{"formula": "amorphous InGaZnO4 with a low mass density of 5.53 g cm⁻³", "case": "O atom (bonded to 1 In, 1 Ga and 1 Zn; 3.22 Å from the defect) at interstitial H (charge -1; as H on metal; nearest metals Zn at 1.6 Å, Zn at 1.7 Å, Zn at 2.5 Å, Zn at 2.9 Å and Zn at 3.1 Å)", "xc": "r2SCAN", "remark": "such values missed their lab check; a learned potential made the glass; usually not the lowest form at this charge; includes a lasting rearrangement of the glass", "¹⁷O NMR quadrupolar coupling parameter C_Q [MHz]": 5.01, "EFG asymmetry parameter η": 0.48}
{"formula": "non-crystalline In–Ga–Zn oxide with [In]:[Ga]:[Zn] = 4:2:3", "case": "O atom (bonded to 2 In, 1 Ga and 1 Zn at 1.93 to 2.17 Å), undefected host, quenched structure no. 6", "xc": "r²SCAN with semicore states", "remark": "such values missed their lab check; a learned potential made the glass; the sign means little, as η is near 1", "¹⁷O NMR quadrupolar coupling parameter C_Q [MHz]": 2.36}
{"formula": "amorphous InGaO_x (In/Ga = 1/1)", "case": "O atom (bonded to 3 In and 1 Ga at 1.86 to 2.31 Å), undefected host, quenched structure no. 3", "xc": "HSE06 on r²SCAN geometries", "remark": "such values missed their lab check; a learned potential made the glass", "¹⁷O NMR quadrupolar coupling parameter C_Q [MHz]": -2.13}
{"formula": "amorphous InGaO_x (In/Ga = 1/2)", "case": "O atom (bonded to 2 In and 1 Ga at 1.84 to 2.21 Å) (the lower in coupling of 2 such), undefected host, quenched structure no. 2", "xc": "HSE06 on r²SCAN geometries", "remark": "such values missed their lab check; a learned potential made the glass", "¹⁷O NMR quadrupolar coupling parameter C_Q [MHz]": 4.91}
{"formula": "amorphous In-Ga-Zn oxide (In:Ga:Zn = 3:1:2)", "case": "O atom (bonded to 3 In and 1 Zn; 3.17 Å from the defect) at an O vacancy holding one H (charge -1; as H on metal; the missing O was bonded to 3 In; nearest metals In at 1.5 Å, In at 2.2 Å, Ga at 2.5 Å, In at 2.7 Å and In at 3.5 Å)", "xc": "HSE06 on r²SCAN geometries", "remark": "such values missed their lab check; a learned potential made the glass; it may ionize in a larger cell; metals trap two of the electrons, and in HSE06 such forms are almost never as stable as charge +1; includes a lasting rearrangement of the glass", "¹⁷O NMR quadrupolar coupling parameter C_Q [MHz]": -1.99}
{"formula": "non-crystalline In–Ga–Zn oxide with [In]:[Ga]:[Zn] = 1:3:2", "case": "O atom (bonded to 2 In and 1 Ga; 2.96 Å from the defect) at interstitial H (charge -1; as a hydroxyl; nearest metals Ga at 2.4 Å, Ga at 2.5 Å, Ga at 2.5 Å, Ga at 2.7 Å and In at 3.3 Å)", "xc": "LAK on r²SCAN geometries", "remark": "such values missed their lab check; a learned potential made the glass; it may ionize in a larger cell; metals trap two of the electrons, and in HSE06 such forms are almost never as stable as charge +1", "¹⁷O NMR quadrupolar coupling parameter C_Q [MHz]": 4.59}
{"formula": "amorphous InZnO_x (In/Zn = 1/1)", "case": "O atom (bonded to 2 In and 2 Zn; 3.29 Å from the defect) at interstitial H (charge +1; as a hydroxyl; nearest metals Zn at 2.3 Å, Zn at 2.5 Å, In at 2.6 Å, Zn at 2.9 Å and In at 2.9 Å)", "xc": "LAK on r²SCAN geometries", "remark": "such values missed their lab check; a learned potential made the glass", "¹⁷O NMR quadrupolar coupling parameter C_Q [MHz]": 3.32}
{"formula": "amorphous In-Zn oxide (In:Zn = 1:3)", "case": "O atom (bonded to 2 In and 3 Zn; 2.58 Å from the defect) at an O vacancy (charge 0; the missing O was bonded to 2 In and 2 Zn; nearest metals Zn at 1.5 Å, In at 1.9 Å, In at 2.4 Å, Zn at 2.6 Å and Zn at 3.0 Å)", "xc": "LAK on r²SCAN geometries", "remark": "such values missed their lab check; a learned potential made the glass; it may ionize in a larger cell; includes a lasting rearrangement of the glass", "¹⁷O NMR quadrupolar coupling parameter C_Q [MHz]": 1.62}
{"formula": "amorphous InGaO_x (In/Ga = 1/5)", "case": "O atom (bonded to 3 Ga; to 4 Ga without the defect; 3.12 Å from the defect) at an O vacancy (charge +2; the missing O was bonded to 1 In and 3 Ga; nearest metals In at 2.0 Å, Ga at 2.2 Å, Ga at 2.4 Å, Ga at 2.8 Å and Ga at 3.3 Å)", "xc": "HSE06 on r²SCAN geometries", "remark": "such values missed their lab check; a learned potential made the glass; includes a lasting rearrangement of the glass; the sign means little, as η is near 1", "¹⁷O NMR quadrupolar coupling parameter C_Q [MHz]": -4.36}
{"formula": "non-crystalline In–Ga–Zn oxide with [In]:[Ga]:[Zn] = 2:1:1", "case": "O atom (bonded to 1 Ga and 2 Zn; 1.49 Å from the defect) at interstitial H (charge -1; as a hydroxyl; nearest metals Ga at 2.4 Å, Zn at 2.5 Å, In at 2.6 Å, Zn at 2.7 Å and Ga at 3.1 Å)", "xc": "LAK on r²SCAN geometries", "remark": "such values missed their lab check; a learned potential made the glass; metals trap two of the electrons, and in HSE06 such forms are almost never as stable as charge +1; includes a lasting rearrangement of the glass", "¹⁷O NMR quadrupolar coupling parameter C_Q [MHz]": 3.52}
{"formula": "amorphous Ga2O3", "case": "O atom (bonded to 3 Ga; 3.11 Å from the defect) at interstitial H (charge +1; as a hydroxyl; nearest metals Ga at 2.4 Å, Ga at 2.5 Å, Ga at 2.6 Å, Ga at 2.6 Å and Ga at 2.7 Å)", "xc": "HSE06 on r²SCAN geometries", "remark": "such values missed their lab check; a learned potential made the glass", "¹⁷O NMR quadrupolar coupling parameter C_Q [MHz]": 7.06}
{"formula": "amorphous Ga-Zn oxide (Ga:Zn = 5:1)", "case": "O atom (neighbours Ga at 1.81 Å (which has 4 O), Ga at 1.84 Å (4 O), Zn at 2.12 Å (5 O); 2.68 Å from the defect) at an O vacancy holding one H (charge +1; as H on metal; the missing O was bonded to 3 Ga; nearest metals Ga at 2.0 Å, Ga at 2.4 Å, Ga at 2.5 Å, Ga at 3.1 Å and Zn at 3.5 Å)", "xc": "LAK on r²SCAN geometries", "remark": "such values missed their lab check; a learned potential made the glass", "¹⁷O NMR quadrupolar coupling parameter C_Q [MHz]": 4.87, "EFG asymmetry parameter η": 0.68}
{"formula": "amorphous In-Ga-Zn oxide (In:Ga:Zn = 10:1:1)", "case": "O atom (neighbours In at 2.09 Å (which has 5 O), In at 2.10 Å (5 O), In at 2.21 Å (6 O); 2.7 Å from the defect) at an O vacancy holding one H (charge +1; as H on metal; the missing O was bonded to 3 In and 1 Zn; nearest metals In at 2.1 Å, In at 2.2 Å, Zn at 2.4 Å, In at 2.8 Å and In at 3.4 Å)", "xc": "HSE06 on r²SCAN geometries", "remark": "such values missed their lab check; a learned potential made the glass", "¹⁷O NMR quadrupolar coupling parameter C_Q [MHz]": 1.70, "EFG asymmetry parameter η": 0.33}
{"formula": "amorphous In-Ga-Zn oxide (In:Ga:Zn = 1:3:6)", "case": "O atom (bonded to 2 In, 1 Ga and 1 Zn; 3.34 Å from the defect) at an O vacancy (charge +2; the missing O was bonded to 1 In, 1 Ga and 1 Zn; nearest metals Ga at 2.3 Å, Zn at 2.4 Å, In at 2.5 Å, Ga at 2.7 Å and Zn at 3.2 Å)", "xc": "LAK on r²SCAN geometries", "remark": "such values missed their lab check; a learned potential made the glass", "¹⁷O NMR quadrupolar coupling parameter C_Q [MHz]": 4.36}
{"formula": "amorphous In-Ga-Zn oxide (In:Ga:Zn = 2:2:1)", "case": "O atom (bonded to 2 In and 1 Ga; 3.38 Å from the defect) at interstitial H (charge -1; as H on metal; nearest metals In at 1.8 Å, Ga at 2.7 Å, In at 2.9 Å, Ga at 3.3 Å and Ga at 3.7 Å)", "xc": "HSE06 on r²SCAN geometries", "remark": "such values missed their lab check; a learned potential made the glass; usually not the lowest form at this charge; includes a lasting rearrangement of the glass", "¹⁷O NMR quadrupolar coupling parameter C_Q [MHz]": 6.56}
{"formula": "non-crystalline In–Ga–Zn oxide with [In]:[Ga]:[Zn] = 2:3:1", "case": "O atom (bonded to 1 In and 2 Ga; 2.84 Å from the defect) at interstitial H (charge -1; as H on metal; nearest metals Ga at 1.8 Å, In at 2.0 Å, Ga at 2.8 Å, Ga at 3.0 Å and Ga at 3.2 Å)", "xc": "LAK on r²SCAN geometries", "remark": "such values missed their lab check; a learned potential made the glass; usually not the lowest form at this charge", "¹⁷O NMR quadrupolar coupling parameter C_Q [MHz]": 4.19}